Calculated properties

Within r²SCAN, an isolated sheet of BiSbTe₃ (+1.5% in-plane biaxial strain) is found to have a strain energy of 3.481 meV/atom and an average in-plane stress (tensile positive) of 1.115 N/m.
hexagonal TaNbW₂S₄Se₄ (P6̄m2) ((0001) plane strained biaxially by +1.6%) was studied in GFN1-xTB (tight binding), where its calculated band-gap energy equals 0.00 eV.
Within PET-OMAD-S (machine-learned potential), orthorhombic Ba₂LaCu₃O₇ (Pmmm) is found to have a cell volume per atom of 13.6 A^3/atom.
orthorhombic VNbO₄ (Pmma) (uniaxially strained by +3% along [010]) was studied in GGA-PBE, where its net magnetic moment μ equals 0.27 μB/atom.
Within PBEsol+D3(BJ), Cd2I3Cl (R-3m) (remark: doubtful: it includes the strain energy of another functional's geometry) is found to have a formation energy of -0.97 eV atom⁻¹.
Li4Nb3Mn3Te2O16 (Cm) (+2.4% uniaxial strain along [010]) was studied in GGA-PBE (remark: not the ground state), where its electron band mass equals 2.11 m₀.
Within PW91, trigonal ScGaSb₂ (P3m1) is found to have a formation energy of -0.29 eV atom⁻¹.
Within GGA-PBEsol, tetragonal Cs₂PbSnI₆ (P4/m) is found to have a cell volume per atom of 46.3 A^3/atom.
tetragonal CsKMnF₄ (I4mm) was studied in HSE, where its net magnetic moment μ equals 0.71 μB/atom.
Within GGA-PBE, an isolated sheet of Sb₂Te₃ (uniaxial strain of +1.6% parallel to the shortest primitive vector) is found to have a mean nearest-neighbour (NN) spacing of 3.051 angstrom, a thickness d from the bottommost to the topmost atom of 7.367 angstrom, a shortest Te nearest-neighbour distance of 3.015 angstrom, a maximum first-shell bond length around tellurium of 3.198 angstrom and a transverse in-plane strain ε_trans of -0.406 %.
Within PET-OMAD-S (machine-learned potential), monoclinic Ti₃Mo₅CN₇ (Cm) is found to have a cell volume per atom of 9.8 A^3/atom.
Within GGA-PBE, RhCo (R-3m) (-3% biaxial strain in the (0001) plane) is found to have a relative change in the (0001) interplanar spacing of 1.574 %.
Within r²SCAN, rhombohedral GeSi₂C₂ (R3m) (remark: doubtful: it includes the strain energy of another functional's geometry) is found to have a formation energy of 0.67 eV atom⁻¹.
Within r2SCAN0, trigonal Cd₂HgSTe₂ (P3m1) is found to have a calculated lowest direct band-gap energy E_dir of 1.563 eV.
GeSi11 (P-4m2) was studied in GGA-PBE, where its harmonic mean of the directional hole effective masses equals 0.209 m₀.
Within GGA-PBE, orthorhombic PtNiGeSi (Pmc2₁) (+1.5% shear deformation between [001] and [100]) is found to have a mean density of states in a window of roughly ±0.2 eV centred on EF of 0.256 states/eV per atom.